Calculated properties

According to r²SCAN+rVV10, orthorhombic USnTe4 (space group Cmc2_1) has a hole effective mass parallel to the layers of 0.98 m0, a hole DOS mass mdh of 1.0 m0, an effective density of states at the valence band edge at room temperature of 2.7e+19 cm^-3, an energy separation to the next valence band of the same spin of 0.00 eV and an absolute VBM↑–VBM↓ separation of 0.03 eV.
According to r²SCAN+rVV10 shifted to the HSE06 gap, orthorhombic FrAgUSe3 (space group Cmcm) has a long-wavelength refractive index of 2.38, an optical dielectric constant of 5.66, a n at 589 nm of 2.61, a zero-frequency electronic birefringence Δn(0) of 0.280, an optical anisotropy Δn (589 nm) of 0.529 and a direct absorption onset at α = 1 μm⁻¹ of 2.29 eV.
At the r²SCAN+rVV10 level, tetragonal Fr2UTe4 (space group I4/mmm) shows an average net Bader charge per Fr atom of 0.79 e, an average net Bader charge per U atom of 1.70 e and an average net Bader charge per Te atom of -0.82 e.
At the r2SCAN level, Mg2PdIn (space group P4/mmm) shows an electric field gradient Vzz at Mg of 0.31 ×10²¹ V/m², a Mg quadrupolar asymmetry parameter ηQ of 0.00, a Mg quadrupolar coupling magnitude of 1.50 MHz, a highest NQR transition frequency for Mg of 0.449 MHz, an electric field gradient Vzz at Pd of 3.11 ×10²¹ V/m² and a Pd quadrupolar asymmetry parameter ηQ of 0.00.
At the r2SCAN level, monoclinic Na2Cr2USe6 (space group C2/m) shows a Cr–Se nearest-neighbor distance of 2.57 Å, a U–Se nearest-neighbor distance of 2.80 Å and a Na–Se nearest-neighbor distance of 2.93 Å.
At the r²SCAN+rVV10 level, In2U3Se6 (space group C2/m) shows an average QTAIM atomic volume of In of 30.4 Å3, an average QTAIM atomic volume of U of 21.8 Å3 and an average QTAIM atomic volume of Se of 35.1 Å3.
At the r2SCAN level, Y13Co2 (space group P-1) shows a bulk elastic modulus of 39 GPa.
According to r2SCAN, orthorhombic V2As (space group Cmce) has a max. atomic-sphere spin moment ms of 1.50 Bohr magnetons, an average spin splitting within 1 eV below the valence band maximum of 0.061 eV, an average spin splitting in the lowest 1 eV of unoccupied states of 0.063 eV and an energy of the lowest competing magnetic order relative to the lowest altermagnetic order of -0.8 meV per magnetic atom.
At the r²SCAN+rVV10 level, rhombohedral TbH2I (space group R-3m) shows an ab-plane effective electron mass of 0.96 m0 and an electron effective mass me* along the c direction of 2.3 m0.
According to r2SCAN, RaHgAs2O7 (space group P-1) has a computed minimum direct band gap with spin-orbit coupling of 2.24 eV.
At the r2SCAN level, rhombohedral IrPt4 (space group R-3m) shows a N(EF) of 1.58 per eV per atom.
At the r2SCAN level, Rb2PdPoO6 (space group P-3m1) shows a DOS effective mass md* of the conduction band of 1.7 m0, an effective density of states in the conduction band at room temperature of 5.5e+19 cm^-3, a gap to the next-higher conduction band of 0.77 eV, an effective mass of holes of 6.2 m0, a hole DOS mass mdh of 12 m0 and an effective density of states at the valence band edge at room temperature of 1e+21 cm^-3.
According to r2SCAN, rhombohedral Zr3CuZn8 (space group R3m) has a shortest Zn–Zn bond length of 2.54 Å, a Zr–Zn nearest-neighbor distance of 2.94 Å and a Cu–Zn nearest-neighbor distance of 2.95 Å.
At the r2SCAN level, orthorhombic LaNi (space group Cmcm) shows an imaginary part of the interband dielectric function at 0.5 eV of 38, an imaginary part of the interband dielectric function at 0.75 eV of 32, an imaginary part of the interband dielectric function at 1 eV of 29, an imaginary part of the interband dielectric function at 1.25 eV of 29, an imaginary part of the interband dielectric function at 1.5 eV of 25 and an imaginary part of the interband dielectric function at 2 eV of 24.
At the r2SCAN level, tetragonal FePt2Be (space group P4/mmm) shows an imaginary part of the interband dielectric function at 0.5 eV of 14, an imaginary part of the interband dielectric function at 0.75 eV of 14, an imaginary part of the interband dielectric function at 1 eV of 21, an imaginary part of the interband dielectric function at 1.25 eV of 19, an imaginary part of the interband dielectric function at 1.5 eV of 21 and an imaginary part of the interband dielectric function at 2 eV of 21.
According to r2SCAN, hexagonal CaNi2Rh3 (space group P6/mmm) has a formation energy per atom of -0.13 eV per atom.
According to r²SCAN+rVV10, rhombohedral TlPu3Br8 (space group R-3m) has a computed band gap in the presence of spin-orbit coupling of 0.00 eV.
At the r²SCAN+rVV10 level, triclinic C22H40N14S4 (space group P-1) shows an average net Bader charge per C atom of 0.47 e, an average net Bader charge per H atom of 0.22 e, an average net Bader charge per N atom of -1.31 e and an average net Bader charge per S atom of -0.22 e.
According to r²SCAN+rVV10, BaAg6Cl12 (space group R-3) has an electric field gradient Vzz at Ag of -1.26 ×10²¹ V/m², an Ag quadrupolar asymmetry parameter ηQ of 0.44, an electric field gradient Vzz at Ba of 10.6 ×10²¹ V/m², a Ba quadrupolar asymmetry parameter ηQ of 0.00, a Ba quadrupolar coupling magnitude of 60.4 MHz and a highest NQR transition frequency for Ba of 30.2 MHz.
According to r2SCAN, rhombohedral ordered Sr0.75Ca0.25Si2 (space group R32) has an average QTAIM atomic volume of Sr of 19.5 Å3, an average QTAIM atomic volume of Ca of 15.3 Å3 and an average QTAIM atomic volume of Si of 25.1 Å3.
At the r²SCAN+rVV10 level, monoclinic K3Tl4I8 (space group C2/m) shows a net magnetic moment μ of 0.00 Bohr magnetons per atom.
According to r²SCAN+rVV10, monoclinic NO2F (space group P2_1/c) has a formation energy per atom of -0.52 eV per atom.
At the r2SCAN level, tetragonal Sr2Ga3Al4Ge (space group P-4m2) shows a bulk elastic modulus of 60 GPa.
According to r2SCAN, triclinic Mn3S4 (space group P-1) has an average net Bader charge per Mn atom of 1.29 e and an average net Bader charge per S atom of -0.97 e.